First-principles data

Crystal & Symmetry & System & Method & Enthalpy of formation [eV atom⁻¹] & observed \\
\hline
Gd2MgHfO6 & P21/c & - & DFT-r2SCAN & -3.6 & - \\
Ni$_{7}$La$_{3}$Ge & #224 & - & DFT-r2SCAN & -0.3 & - \\
Hf3AlC2 & P-3m1 & - & DFT (LDA) & -0.8 & - \\
V$_{2}$PbO$_{7}$ & #167 & - & r²SCAN+U & -1.9 & - \\
HfTi3O8 & P-4m2 & - & r²SCAN+U & -3.4 & - \\
Si$_{9}$P$_{4}$S$_{12}$ & #215 & nonmagnetic calculation & DFT-HSE06 & -0.6 & - \\
Mn$_{2}$Mg$_{7}$O$_{10}$ & #5 & - & DFT-HSE06 & -2.5 & - \\
diindium triselenide & #36 & - & r²SCAN+rVV10 & -0.7 & In2Se3 (hexagonal): formation enthalpy = -343 kJ/mol \\
AgCd2InS4 & Pmn21 & - & r²SCAN+rVV10 & -0.7 & - \\
SnZnLi$_{2}$Se$_{2}$S$_{2}$ & #7 & - & DFT-r2SCAN & -1.0 & - \\
MoTe & #175 & nonmagnetic calculation & DFT-r2SCAN & -0.3 & - \\
B$_{3}$C$_{17}$ & #148 & - & DFT-r2SCAN & 0.3 & - \\
TiLuSi & #139 & - & DFT-PBEsol & -0.7 & - \\
lead(IV) sulfide & #140 & - & r²SCAN+rVV10 & -0.4 & - \\
AgBa$_{2}$Sb & #225 & - & r²SCAN+rVV10 & -0.9 & - \\
SrPdF6 & R-3 & - & DFT-r2SCAN & -2.6 & - \\